{"formula": "Au", "sg": "Fm-3m", "case": "Mg on Au's site", "xc": "r2SCAN + defect scattering theory", "remark": "spin-orbit coupling would change it", "dilute-limit defect resistivity per at.% [μΩ cm per at.%]": 1.32}